Computed values

## NH$_2$* on Ir(111), periodic surface cell of 1.03 square nanometres
rev-vdW-DF2 results
eΦ at an adsorbate coverage of 15.5 per nm²: 4.08 eV
average net Bader charge on each adsorbate at 15.5 nm^-2: -0.25 e

## a-Si$_3$N$_4$ with an areal density of 4.3 per nm² for NH$_2$ and 4.3 per nm² for NH, reaction N-H* + Ru(EtCp)2 → N-Ru(EtCp)* + EtCpH (Ru(EtCp)2 = bis(ethylcyclopentadienyl)ruthenium) at a full inhibitor layer of trichloro(propyl)silane (bound by Si(nPr)Cl3 + H* → SiC3H7Cl2* + HCl; 2.6 per nm²), less one molecule per cell,, 1.16 nm² periodic slab model
HSE06-D3(BJ)//r2SCAN+rVV10 results
remark: not checked against measurements; its edge-sharing tetrahedra may be unusually reactive; one patch of a glass that a learned potential made; the slab has a lower form
ΔE‡ relative to the separated reactants: 3.06 eV
activation barrier relative to the adsorbed state: 3.87 eV
transition-state destabilization by the inhibitor (positive if raised), inhibited minus uninhibited surface at their respective best sites: 1.39 eV
reaction energy from the separated reactants to the adsorbed products: 2.23 eV
overall energy change of reaction from isolated reactants to isolated products: 2.29 eV

## amorphous phase of In-Ga-Zn-O with 2:2:1 cation stoichiometry, O atom (of a hydroxyl; neighbours Ga at 2.08 Å (which has 5 O), In at 2.23 Å (6 O), In at 2.33 Å (5 O); H at 0.973 Å; 0.97 Å from the defect) at interstitial H (charge +1; as a hydroxyl; nearest metals Ga at 2.5 Å, In at 2.7 Å, Ga at 2.8 Å, Zn at 2.8 Å and In at 2.9 Å)
r2SCAN ΔSCF results
remark: a learned potential made the glass; without the cell's charged background, about 0.2 eV higher per unit of positive charge
O 1s XPS binding energy shift vs. the mean over O atoms in the defect-free film: 1.61 eV

## amorphous phase of In-Ga-Zn-O with 1:2:1 cation stoichiometry, Ga atom (bonded to 4 O; 2.66 Å from the defect) at interstitial H (charge -1; as H on metal; nearest metals Ga at 1.6 Å, Ga at 2.4 Å, Ga at 2.7 Å, Ga at 2.8 Å and Zn at 3.4 Å)
DFT-r2SCAN results
remark: not checked against measurements; a learned potential made the glass; usually not the lowest form at this charge; without the cell's charged background, about 0.2 eV higher per unit of positive charge; with the core hole its sign may differ
Ga 1s binding energy shift without final-state effects, relative to the Ga average in the defect-free film: 0.07 eV
initial-state Ga 1s core-level shift (CLS) from the same atom's binding energy in the pristine structure: -0.25 eV

## In$_4$AsP$_3$ [P$\bar{4}$3m], Sn$_{P}$, ordered alloy, chemical potentials referenced to the elemental phases
r2SCAN+rVV10 with HSE06 band edges results
remark: not checked against measurements
formation energy with the Fermi level at midgap: 1.94 eV
favoured charge state with the Fermi energy at the middle of the band gap: -1 e

## Mo (110), bare, reaction TaCl5 → TaCl4* + Cl* at a full inhibitor layer of aniline (bound by aniline → C6H6N* + ½ H2; 2.6 per nm²), less one molecule per cell,, 1.54 nm² periodic slab model
optB88-vdW//r2SCAN+rVV10 results
remark: not checked against measurements
ΔE‡ relative to the separated reactants: -2.67 eV
activation barrier relative to the adsorbed state: 0.76 eV
reaction energy from the separated reactants to the adsorbed products: -2.86 eV

## surface of dried amorphous SiO$_2$, with exposed Si atoms under strain and 1.4 free OH per square nanometre, F atom (bonded to Si of the surface; F-surface Si 1.57 Å) of reacted NF3 (split into FNO (with O from the slab, with no bond to the surface) and 2 × F (on Si)), adsorbed at a surface density of 0.69 × 10¹⁴ per cm²
HSE06 ΔSCF on r2SCAN+rVV10 geometries results
remark: its lab check passed, but had no case like this; one small patch, and a learned potential made the glass; the surface is metastable, as it has a lower form; other products may be lower
fluorine 1s ionisation energy referred to the adsorbate-free surface's vacuum level after calibration against a single measured line: 692.36 eV

## O vacancy holding two H in amorphous InGaZnO$_4$ (cooled at 3 K/ps), site-averaged
HSE06 (relaxed in HSE06) results
remark: a learned potential made the glass; not checked against measurements; the RPA puts such levels lower in energy
(0/+2) charge transition level below the CBM: -0.48 eV
trap depth below E$_C$ of the (+2/0) level, after any downhill migration hop in each charge state: -0.42 eV

## amorphous Al2O3 with 7.2 F per nm², reaction Al(OCH3)3* → Al vacancy + Al(OCH3)3(g) at a top Al atom (originally bonded to 2 O and 2 F), 1.11 nm² cell
HSE06-D3(BJ)//r2SCAN+rVV10 results
remark: not checked against measurements; a state may be metastable; one patch of a glass that a learned potential made; the surface is metastable, as it has a lower form
ΔE$_{des}$ of the etch product: 3.31 eV

## cyclo[CH(SiCl$_2$)CHCHCHCH] on the Si termination of tetragonal MoSi$_2$(112)
rev-vdW-DF2 results
remark: the surface itself rearranges
d$_{min}$(Si–Mo), adsorbate Si to surface Mo: 2.56 Å
nearest-neighbour distance from adsorbate Si to surface Si: 2.82 Å
d$_{min}$(C–Si), adsorbate C to surface Si: 1.94 Å
longest Cl–Si bond in the adsorbed species: 2.17 Å
silicon–carbon bond length in the adsorbate: 1.91 Å
longest carbon-carbon bond length in the adsorbate: 1.56 Å

## gaseous SOCl, name: chlorooxosulfur
ωB97X-D3(BJ) results
S–O distance: 1.461 Å
S–Cl distance: 2.041 Å
Cl-S-O bond angle: 109 °

## [Cr(C$_6$H$_5$N$_3$)(H$_2$O)$_5$]³⁺(aq), octahedral, quartet, ligand bound by 1 ring N, protonated at ring N; ligand, in any protonation state: benzotriazole
B3LYP-D4/C-PCM with 12 explicit outer waters results
average distance from chromium to the nitrogen donor in the ligand's ring: 2.054 Å
average Cr–O$_w$ bond distance: 1.998 Å
number of hydrogen bonds donated to outer-sphere water molecules: 11
number of solute–outer water hydrogen bonds with the solute as acceptor: 0.00